Computed values

We ran r2SCAN on tetragonal gold indium sulfide AuInS2 (I-42d) and found that its E_f is -0.40 eV/atom.
We ran MACE-MPA-0 (machine-learned potential) on tetragonal Ti-Mn-Rh compound TiMnRh2 (P4/mmm) (remark: not the ground state) and found that its E_f is -0.59 eV/atom.
We ran PET-OMat-S+D3(BJ) (machine-learned potential) on tetragonal silver sodium vanadium selenide AgNa2VSe4 (I-42m) and found that its E_f is -0.61 eV/atom.
We ran r2SCAN on orthorhombic ordered Hf0.5Zr0.5O2 (Cmmm) and found that its E_f is -3.81 eV/atom.